Simulation summary

[r2SCAN+rVV10] monoclinic LaEuI4 in No. 15, temp. 300 K: lattice contribution to the thermal conductivity along a within one grain of size 100 nm = 0.74 W m⁻¹ K⁻¹, grain-interior phonon thermal conductivity parallel to b at 100 nm grain size = 0.44 W m⁻¹ K⁻¹, intragrain lattice thermal conductivity along c for a grain size of 100 nm = 0.67 W m⁻¹ K⁻¹